{"formula": "initially bare Cu(111), then modified (added Br: 1.5 per nm²)", "case": "recoil ejection of Br from the surface, kick along the outward normal to the Br atom, which has 3 Br-Cu bonds to the surface and is outermost, 0.66 nm² cell at 0 K, one trajectory after a recoil of 3.488 eV", "xc": "r2SCAN molecular dynamics", "outward z-displacement of Br at time 21.04 fs [Å]": 0.59, "outward z-displacement of Br at time 39.23 fs [Å]": 1.03, "outward z-displacement of Br at time 65.46 fs [Å]": 1.56, "outward z-displacement of Br at time 92.57 fs [Å]": 2.00, "outward z-displacement of Br at time 134.42 fs [Å]": 2.55}
{"formula": "Si(111), with one H on each top Si atom, then modified (H replaced by Br: 0.9 per nm²)", "case": "recoil ejection of Br from the surface, kick along the outward normal to the Br atom, which has 1 Br-Si bond to the surface and is outermost, 1.15 nm² cell at 0 K, one trajectory after a recoil of 4.775 eV", "xc": "r2SCAN molecular dynamics", "outward z-displacement of Br at time 16.19 fs [Å]": 0.53, "outward z-displacement of Br at time 33.79 fs [Å]": 1.03, "outward z-displacement of Br at time 55.79 fs [Å]": 1.54, "outward z-displacement of Br at time 82.19 fs [Å]": 2.02, "outward z-displacement of Br at time 115.19 fs [Å]": 2.50}
{"formula": "clean Mo(110) + 4.8 Br/nm²", "case": "recoil ejection of Br from the surface, kick along the outward normal to the Br atom, which has 3 Br-Mo bonds to the surface and is outermost, 0.84 nm² cell at 0 K, one trajectory after a recoil of 4.395 eV", "xc": "r2SCAN molecular dynamics", "remark": "the fragment may still share charge with the slab where its flight was stopped", "outward z-displacement of Br at time 16.59 fs [Å]": 0.53, "outward z-displacement of Br at time 35.61 fs [Å]": 1.06, "outward z-displacement of Br at time 53.97 fs [Å]": 1.50, "outward z-displacement of Br at time 79.98 fs [Å]": 2.03, "outward z-displacement of Br at time 111.11 fs [Å]": 2.56, "outward z-displacement of Br at time 140.53 fs [Å]": 3.01}